{"compound": "UPt2Sn", "space_group": "#194", "system": "In on the Sn site, 1-in-8 replacement", "method": "rMS-RPBEl", "remark": "doubtful: it includes the strain energy of another functional's geometry", "substitution energy E_sub [eV]": 0.32}
{"compound": "ScCuZrSe4", "space_group": "#74", "system": "Ti on the Sc site, 1-in-4 replacement", "method": "DFT (PBEsol)", "computed energy gap between occupied and unoccupied states [eV]": 0.000}
{"compound": "Ti3TaRu3Co", "space_group": "P4mm", "system": "neutral Co-on-Ru antisite (next to 1 Co, 5 Ru and 8 Ti), 32-atom cell, from the pure elements", "method": "DFT (PBEsol)", "defect formation energy [eV]": 0.82}
{"compound": "BaSn2O3 (100) surface", "space_group": "#74", "system": "t_film = 9.2 Å", "method": "SevenNet-l3i5 (machine-learned potential)", "surface energy [J m-2]": 0.59}
{"compound": "Cd2Hg2SeTe3", "space_group": "#115", "method": "vdW-DF2", "bulk modulus K [GPa]": 29}
{"compound": "Y3BiO7", "space_group": "#63", "method": "hybrid DFT (HSE06)", "computed widest band gap in the vicinity of the Fermi level [eV]": 2.805, "computed energy gap between occupied and unoccupied states [eV]": 2.805}
{"compound": "WIr2Al", "space_group": "#123", "method": "PET-MAD-S 1.6 (machine-learned potential)", "V/N [A^3/atom]": 14.2}
{"compound": "NbRhPtZn", "space_group": "I-4m2", "system": "neutral Zn-on-Pt antisite, 32-atom cell, from the pure elements", "method": "r²SCAN+SOC", "remark": "doubtful: it includes the strain energy of another functional's geometry", "defect formation energy [eV]": 1.56}
{"compound": "Au3Cu (11-20) surface", "space_group": "#166", "system": "t_film = 8.5 Å", "method": "hybrid DFT (HSE06)", "electron work function [eV]": 4.78}
{"compound": "TiRuP (10-10) surface", "space_group": "#189", "system": "t_film = 21.5 Å", "method": "DFT (PBEsol)", "electron work function [eV]": 3.93}
{"compound": "AgNCO", "space_group": "#11", "method": "HISS", "computed widest band gap in the vicinity of the Fermi level [eV]": 5.165, "computed energy gap between occupied and unoccupied states [eV]": 5.165}
{"compound": "ZnSi2O5", "space_group": "#63", "method": "DFT (r2SCAN)", "V/N [A^3/atom]": 9.6}
{"compound": "InSeO3F (100) surface", "space_group": "#11", "system": "t_film = 8.4 Å", "method": "DFT (PBEsol)", "ionization potential (IP) [eV]": 7.61}
{"compound": "CaCoF4 (001) surface", "space_group": "#88", "system": "t_film = 8.2 Å", "method": "HSEsol", "ionization potential (IP) [eV]": 7.44}
{"compound": "YScCu2Ga2", "space_group": "#164", "system": "Ta on the Sc site, 1-in-6 replacement", "method": "optPBE-vdW", "remark": "doubtful: it includes the strain energy of another functional's geometry", "substitution energy E_sub [eV]": 1.51}
{"compound": "Zn5S4Te", "space_group": "#82", "method": "MACE-MPA-0 (machine-learned potential)", "c44 [GPa]": 40.91, "VRH Poisson's ratio": 0.296, "polycrystalline longitudinal elastic wave velocity vl [km s⁻¹]": 4.760, "transverse sound velocity vt of the polycrystalline aggregate [km s⁻¹]": 2.561, "Debye temperature from elastic wave velocities [K]": 304.5}
{"compound": "YGa3", "space_group": "#166", "method": "hybrid DFT (HSE06)", "mean density of states in a window of roughly ±0.4 eV centred on EF [states/eV per atom]": 0.257}
{"compound": "W3P", "space_group": "#121", "system": "Se on the P site, with 12.5% selenium", "method": "r²SCAN+SOC", "mean density of states in a window of roughly ±0.4 eV centred on EF [states/eV per atom]": 0.589}
{"compound": "Co2AlSi", "space_group": "P4/mmm", "system": "(110) surface, 15.2 Å film", "method": "DFT (PBEsol)", "surface energy [J m-2]": 2.09}
{"compound": "Ga3Se2S", "space_group": "#156", "system": "P on the S site (site 2 of 2), 1-in-6 replacement", "method": "DD-RSH-CAM", "remark": "doubtful", "total magnetization of the cell [Bohr magnetons]": 1}
{"compound": "TaTi4C5", "space_group": "#87", "method": "DFT (PBEsol)", "frequency of the lowest Γ-point optical mode (negative values denote imaginary frequencies) [1/cm]": 212.4}
{"compound": "scandium(III) sulfide", "space_group": "#70", "system": "Na on the Sc site (site 1 of 2), 1-in-16 replacement", "method": "r²SCAN+D3(BJ)", "remark": "doubtful: the moment doesn't fit the electron count, so bands are partly filled on this k-mesh", "computed widest band gap in the vicinity of the Fermi level [eV]": 1.361, "computed energy gap between occupied and unoccupied states [eV]": 0.000, "measured": "undoped Sc2S3 (Fddd): band gap 2.8 eV"}
{"compound": "Ba2ZrTiO6", "space_group": "#225", "system": "neutral F interstitial defect, pure-element reservoirs, 30-atom supercell", "method": "SevenNet-0 (machine-learned potential)", "defect formation energy [eV]": 0.25}
{"compound": "Zr3Pt4As4", "space_group": "I-42m", "method": "GLLB-SC", "computed bandgap [eV]": 0.49}
{"compound": "Sc2CuAgO4", "space_group": "#12", "method": "SevenNet-0 (machine-learned potential)", "bulk modulus K [GPa]": 127}
{"compound": "Ta3CN2", "space_group": "#187", "system": "O on the C site, 1-in-8 replacement", "method": "DFT (r2SCAN)", "substitution energy E_sub [eV]": -4.19}
{"compound": "MgScGa6", "space_group": "P4/mmm", "system": "Cd substituting for Ga (site 1 of 2), 1 in 24", "method": "DFT (r2SCAN)", "substitution energy E_sub [eV]": 0.25}
{"compound": "NbMnFeAl", "space_group": "#216", "method": "SevenNet-0 (machine-learned potential)", "bulk modulus K [GPa]": 210}
{"compound": "AuNbS3", "space_group": "#11", "method": "SevenNet-l3i5 (machine-learned potential)", "remark": "doubtful: it includes the strain energy of another functional's geometry", "ΔEf [eV atom⁻¹]": -0.57}
{"compound": "Mn5PtNi6", "space_group": "#47", "system": "neutral missing Ni atom (next to 8 Mn and 4 Ni), pure-element reservoirs, 24-atom supercell", "method": "DFT (PBEsol)", "defect formation energy [eV]": 1.96}
{"compound": "Y3NbRu4 (110) surface", "space_group": "#123", "system": "t_film = 11.6 Å", "method": "DFT (r2SCAN)", "electron work function [eV]": 3.68}
{"compound": "rock-salt lithium iodide", "system": "Se on the I site, 1-in-27 replacement", "method": "AM05", "remark": "doubtful: it includes the strain energy of another functional's geometry", "substitution energy E_sub [eV]": 2.01}